Crystal  System  Functional  Remark  Result
loss of one H atom from adsorbed HCOOH to the Ru(0001) surface, leaving HCOO* and H*  -  harmonic transition-state theory on rev-vdW-DF2  this method missed its lab check on barriers  lg(k$_{fwd}$/s⁻¹) at 200 °C 11.7; lg(k$_{fwd}$/s⁻¹) at 300 °C 12.0; lg(k$_{fwd}$/s⁻¹) at 400 °C 12.2; log10 of the reverse rate constant in s⁻¹ at 300 °C, per site at unit coverages 2.5; log10 of the reactive sticking coefficient at 300 °C 0.0
the reaction CH3N* → CH3* + N* on Al-terminated RuAl(100)  -  harmonic transition-state theory on rev-vdW-DF2  this method missed its lab check on barriers  lg(k$_{fwd}$/s⁻¹) at 200 °C -4.4; lg(k$_{fwd}$/s⁻¹) at 300 °C -1.3; lg(k$_{fwd}$/s⁻¹) at 400 °C 1.0; log10 of the reverse rate constant in s⁻¹ at 300 °C, per site at unit coverages -5.8
dissociation of adsorbed CCHCHCO into adsorbed CCHCHC and O on O-precovered Rh(111) (6.0 O atoms per nm²)  simulation cell of 1.01 nm² in the surface plane  harmonic transition-state theory on optB88-vdW//rev-vdW-DF2  the same calculation in rev-vdW-DF2 missed its lab check on clean surfaces' barriers; the layer rearranges into a higher form than its reference, and a lower one may exist  lg(k$_{fwd}$/s⁻¹) at 200 °C -10.7; lg(k$_{fwd}$/s⁻¹) at 300 °C -6.7; lg(k$_{fwd}$/s⁻¹) at 400 °C -3.8; log10 of the reverse rate constant in s⁻¹ at 300 °C, per site at unit coverages -0.6
the reaction (CH3)3CN* → CH3C(CH2)(CH3)N* + H* on Mo(321)  -  harmonic transition-state theory on optB88-vdW//rev-vdW-DF2  the same calculation in rev-vdW-DF2 missed its lab check on barriers  lg(k$_{fwd}$/s⁻¹) at 200 °C 4.4; lg(k$_{fwd}$/s⁻¹) at 300 °C 5.7; lg(k$_{fwd}$/s⁻¹) at 400 °C 6.6; log10 of the reverse rate constant in s⁻¹ at 300 °C, per site at unit coverages -0.2